First-principles data

Formula & Symmetry & Theory & Result \\
\hline
hexagonal SnCuLa$_3$Se$_7$ & P6$_3$ & r2SCAN & rms displacement along one axis (La, 0 K) 3.8 pm; rms displacement along one axis (La, 300 K) 9.5 pm \\
LaSnSbO6 & P312, #149 & r2SCAN & rms displacement along one axis (O, 0 K) 5.6 pm; rms displacement along one axis (O, 300 K) 8.6 pm; rms displacement along one axis (Sn, 0 K) 3.1 pm; rms displacement along one axis (Sn, 300 K) 6.7 pm; rms displacement along one axis (Sb, 0 K) 3.0 pm; rms displacement along one axis (Sb, 300 K) 6.4 pm \\
orthorhombic Sc$_2$CaO$_4$ & Pnma & r2SCAN & rms displacement along one axis (O, 0 K) 5.4 pm; rms displacement along one axis (O, 300 K) 7.2 pm; rms displacement along one axis (Ca, 0 K) 4.6 pm; rms displacement along one axis (Ca, 300 K) 7.5 pm; rms displacement along one axis (Sc, 0 K) 3.9 pm; rms displacement along one axis (Sc, 300 K) 6.2 pm \\
MgCdSe2 & P-4m2 & r2SCAN & rms displacement along one axis (Mg, 0 K) 6.1 pm; rms displacement along one axis (Mg, 300 K) 12.6 pm; rms displacement along one axis (Se, 0 K) 4.6 pm; rms displacement along one axis (Se, 300 K) 11.7 pm; rms displacement along one axis (Cd, 0 K) 4.7 pm; rms displacement along one axis (Cd, 300 K) 13.5 pm \\